First-principles data

Formula & System & Theory & Remark & Energy of molecular adsorption, with negative values meaning bound [eV] \\
\hline
β-Si$_{3}$N$_{4}$(0001) slab with coverages of 6.0 nm⁻² for Si-H and 6.0 nm⁻² for NH & bis(ethylcyclopentadienyl)ruthenium adsorbed, 1.50 nm² supercell & rev-vdW-DF2//r²SCAN+rVV10 & not checked against measurements & -0.68 \\
bare Cu(111) & triisobutylaluminium adsorbed on a full inhibitor layer of aniline (bound by aniline → C6H6N* + ½ H2; 5.4 per nm²), less one molecule per cell,, 1.48 nm² cell & rev-vdW-DF2//r²SCAN+rVV10 & not checked against measurements & -0.62 \\
Mo (110), bare & MoO2Cl2 adsorbed on a full inhibitor layer of pyridine (bound by pyridine → C5H4N* + ½ H2; 4.6 per nm²), 1.54 nm² supercell & optB88-vdW//r²SCAN+rVV10 & not checked against measurements; it binds more strongly between the inhibitors; the adsorbed precursor is ionized, so this holds only at about one per cell & -1.26 \\
Ru (0001), bare & tricarbonyl(trimethylenemethane)ruthenium adsorbed on a full inhibitor layer of butanoic acid (bound by nPrCOOH → C4H7O2* + ½ H2; 6.3 per nm²), less one molecule per cell,, 1.57 nm² supercell & optB88-vdW//r²SCAN+rVV10 & not checked against measurements & -0.47 \\
clean TiN(100) & bis(ethylcyclopentadienyl)ruthenium adsorbed on a full inhibitor layer of 2,2,6,6-tetramethyl-3,5-heptanedione (enol) (bound by Hthd → C11H19O2* + ½ H2; 1.7 per nm²), less one molecule per cell,, 1.78 nm² supercell & r²SCAN+rVV10 & not checked against measurements & -1.40 \\
Cl-terminated α-cristobalite SiO$_{2}$(101) (4.9 Cl/nm²) & bis(cyclopentadienyl)ruthenium adsorbed, 1.63 nm² supercell & optB88-vdW//r²SCAN+rVV10 & not checked against measurements & -0.63 \\
W (110), bare & tetrakis(dimethylamido)hafnium adsorbed on a full inhibitor layer of tris(dimethylamino)(methyl)silane (bound by SiMe(NMe2)3 → SiC5H15N2* + C2H6N*; 1.3 per nm²), 1.48 nm² supercell & r²SCAN+rVV10 & not checked against measurements; the inhibitors move aside, over an unknown barrier & -0.93 \\
bare cubic TaN(100), distorted & HfCl4 adsorbed on a full inhibitor layer of aniline (bound by aniline → C6H6N* + ½ H2; 3.9 per nm²), less one molecule per cell,, 1.54 nm² supercell & rev-vdW-DF2//r²SCAN+rVV10 & not checked against measurements; its electronic state is in doubt; the ideal slab's distortion is peculiar to this cell & -2.57 \\
hydroxylated monoclinic HfO2(-111), with 2.3 terminal OH and 2.3 bridging OH per nm² & bis(ethylcyclopentadienyl)ruthenium adsorbed on a full inhibitor layer of aniline (bound by aniline + OH* → C6H6N* + H2O; 4.6 per nm²), less one molecule per cell,, 1.31 nm² cell & optB88-vdW//r²SCAN+rVV10 & not checked against measurements & -1.03 \\
a-TiO$_{2}$ (4.1 OH/nm²) & TiCl4 adsorbed on a full inhibitor layer of acetylacetone (enol) (bound by Hacac + OH* → C5H7O2* + H2O; 2.0 per nm²), less one molecule per cell,, 1.46 nm² supercell & rev-vdW-DF2//r²SCAN+rVV10 & not checked against measurements; a better pose may have been missed; one patch of a glass that a learned potential made & -0.67 \\
Si(100)-(2×1), with one H on each dimer atom, carrying the product of Ru(PhEt)(Et-chd) → Ru(PhEt)* + Et-chd & H2 adsorbed, 1.18 nm² supercell & ωB97M-V//r²SCAN+rVV10 & not checked against measurements; the precursor's own reaction is doubtful & -0.12 \\
bare TiC(100) & MoOCl4 adsorbed, 1.21 nm² cell & RPBE//r²SCAN+rVV10 & not checked against measurements & -1.63 \\
amorphous Ta2O5 with 4.7 OH per nm², carrying the product of O-H* + MoO2(acac)2 → O-MoO2(acac)* + Hacac & H2 adsorbed, 1.27 nm² cell & ωB97M-V//r²SCAN+rVV10 & not checked against measurements; one patch of a glass that a learned potential made; the precursor's own reaction is doubtful; the reference surface relaxed to a lower form; the slab has a lower form & -0.14 \\
wurtzite CoO(0001) with 5.7 bridging OH per nm² (a model of cobalt's native oxide) & tricarbonyl(trimethylenemethane)ruthenium adsorbed on a full inhibitor layer of butanethiol (bound by BuSH + OH* → C4H9S* + H2O; 5.7 per nm²), 1.40 nm² cell & r²SCAN+rVV10 & not checked against measurements & -0.38 \\
Cu$_{2}$O(100) with 5.6×10¹⁴ cm⁻² bridging OH (copper native oxide model) & MoCl5 adsorbed on a full inhibitor layer of acetylacetone (enol) (bound by Hacac + OH* → C5H7O2* + H2O; 2.8 per nm²), 1.43 nm² supercell & HSE06-D3(BJ)//r²SCAN+rVV10 & not checked against measurements; its electronic state is in doubt; the adsorbed precursor is ionized, so this holds only at about one per cell & -1.60 \\
amorphous MoO3 with 4.1 OH per nm² (a model of molybdenum's native oxide) & bis(ethylcyclopentadienyl)ruthenium adsorbed on a full inhibitor layer of (dimethylamino)trimethylsilane (bound by SiMe3(NMe2) + H* → SiC3H9* + C2H7N; 2.7 per nm²), less one molecule per cell,, 1.46 nm² cell & r²SCAN+rVV10 & not checked against measurements; one patch of a glass that a learned potential made & -1.12 \\
hydroxylated rutile SnO$_{2}$ (110) slab with 4.7 terminal OH/nm² and 4.7 bridging OH/nm² & tricarbonyl(trimethylenemethane)ruthenium adsorbed on a full inhibitor layer of (dimethylamino)trimethylsilane (bound by SiMe3(NMe2) + H* → SiC3H9* + C2H7N; 2.3 per nm²), 1.29 nm² supercell & rev-vdW-DF2//r²SCAN+rVV10 & not checked against measurements; sensitive to the slab's thickness & -0.34 \\
amorphous Al2O3 with 7.2 OH per nm² & bis(acetylacetonato)dioxomolybdenum adsorbed on a full inhibitor layer of aniline (bound by aniline + OH* → C6H6N* + H2O; 4.5 per nm²), 1.11 nm² cell & rev-vdW-DF2//r²SCAN+rVV10 & not checked against measurements; crowded by its periodic images; one patch of a glass that a learned potential made; the slab has a lower form & -0.74 \\
Pt (111), bare & H2O adsorbed on a full inhibitor layer of ethanol (bound by EtOH → C2H5O* + ½ H2; 4.2 per nm²), 1.67 nm² supercell & rev-vdW-DF2//r²SCAN+rVV10 & r2SCAN+rVV10 missed its lab check on layers' densities and losses & -0.62 \\
Co (0001), bare & dicarbonyl(cyclopentadienyl)cobalt adsorbed on a full inhibitor layer of (dimethylamino)trimethylsilane (bound by SiMe3(NMe2) → SiC5H14N* + ½ H2; 2.0 per nm²), less one molecule per cell,, 1.47 nm² supercell & r²SCAN+rVV10 & not checked against measurements & -2.80 \\